First-principles data

[r2SCAN+rVV10 shifted to the HSE06 gap] CsBa2US5 (space group #71): RI (long-wavelength limit) = 2.22, high-frequency relative permittivity = 4.92, refractive index at 589 nm = 2.39, birefringence in the long-wavelength limit = 0.103, double refraction for 589 nm light = 0.113, direct-transition absorption onset at α = 1 × 10⁴ cm⁻¹ = 2.50 eV
[r2SCAN+rVV10] K3Pu3GeS8 (space group #166): VB effective density of states at room temperature = 8.6e+20 cm^-3, splitting between the top valence band and the next same-spin band = 0.03 eV, energy offset to the valence-band maximum of the other spin channel = 0.04 eV